Computed values

We ran r²SCAN on CuScSi (space group I4/mmm, No. 139) and found that its frequency of the highest optical mode at q = 0 neglecting LO–TO splitting is 349 cm-1, its frequency of the lowest-lying optical mode is 152 cm-1 and its r.m.s. frequency √⟨ω²⟩ of the vibrational modes is 231 cm-1.